At the r²SCAN level, Ni3PS4 (space group C2) shows a site magnetic moment (max.) of 0.69 μB, a volume magnetization μ0M of 0.00 T, a Fermi-level spin polarization magnitude of 0.0 % and an energy of the lowest non-ferromagnetic order relative to the ferromagnetic state of -15 meV per magnetic atom.